DFT results

compound & space group & system & theory & remark & result \\
\hline
α-quartz SiO2 & P3221 & Al on Si's site next to Sn on Si's site, net spin 0 μB at charge -1 and 1 μB at charge -2 & HISS & the same atoms are lower as another defect; the pair isn't bound at some charges; such values missed their lab check & E_abs for electron photoemission to the conduction band from q = -2 (vertical) 2.93 eV; Eem for hole capture at q = -2 (vertical, if radiative) 6.04 eV \\
A-La2O3 & - & O_i, overall spin moment 1 μB when the defect charge is +1, 0 μB when it is 0 & HISS & one charge is never the lowest (negative U); the host also self-traps holes; such values missed their lab check & vertical absorption energy for exciting a valence band electron to the defect at charge +1 2.35 eV \\
ferroelectric orthorhombic HfO2 & - & Si_Hf, overall spin moment 1 μB when the defect charge is -1, 0 μB when it is -2 & DD-r2SCAN & such values missed their lab check & E_abs for electron photoemission to the conduction band from q = -2 (vertical) 2.65 eV; Eem for hole capture at q = -2 (vertical, if radiative) 4.23 eV; vertical absorption energy for exciting a valence band electron to the defect at charge -1 6.84 eV \\
monoclinic ZrO2 & - & Ta_Zr, overall spin moment 0 μB when the defect charge is +1, 1 μB when it is 0 & r²SCAN & such energies were too low in their lab check & E_abs for electron photoemission to the conduction band from q = 0 (vertical) 0.95 eV \\
wurtzite ZnO & P63mc & As on O's site, net spin 1 μB at charge 0 and 0 μB at charge -1 & HSE & such energies were too low in their lab check & E_abs for electron photoemission to the conduction band from q = -1 (vertical) 1.19 eV; Eem for hole capture at q = -1 (vertical, if radiative) 1.35 eV \\
ordered Hf0.5Zr0.5O2 & Pc, No. 7 & Rh_Hf, total magnetic moment 1 μB for q = -4 and 0 μB for q = -5, metastable configuration at q = -5 & r²SCAN & it has rearranged away from the named sites; one charge is never the lowest (negative U); such energies were too low in their lab check & E_abs for electron photoemission to the conduction band from q = -5 (vertical) 1.33 eV \\
bixbyite In2O3 & Ia-3, No. 206 & Se_O, overall spin moment 1 μB when the defect charge is +5, 0 μB when it is +4 & DD-r2SCAN & it has rearranged away from the named sites; one charge is never the lowest (negative U); an unsure charge correction; the host also self-traps holes; such values missed their lab check & vertical absorption energy for exciting a valence band electron to the defect at charge +5 1.62 eV \\
anatase (TiO2) & - & Cu_Ti, overall spin moment 5 μB when the defect charge is +2, 4 μB when it is +1 & HSE & the same atoms are lower as another defect; the host also self-traps holes; such energies were too low in their lab check & vertical absorption energy for exciting a valence band electron to the defect at charge +2 1.74 eV \\
α-Al2O3 & R-3c, No. 167 & In_Al, overall spin moment 1 μB when the defect charge is -1, 0 μB when it is -2 & HSE & one charge is never the lowest (negative U); such energies were too low in their lab check & E_abs for electron photoemission to the conduction band from q = -2 (vertical) 2.20 eV; Eem for hole capture at q = -2 (vertical, if radiative) 5.91 eV \\